At the r2SCAN level, ruthenium substituting for silicon at the Σ5 (310)[001] symmetric tilt grain boundary in fluorite CoSi2 (most favorable segregation site, 1 solute per 0.89 nm²) shows a shortest Ru-Si distance from the solute of 2.32 Å, a shortest Ru-Co distance from the solute of 2.65 Å, a Bader charge of the Ru solute of -0.86 e and a Voronoi volume of the Ru solute of 13.2 Å³.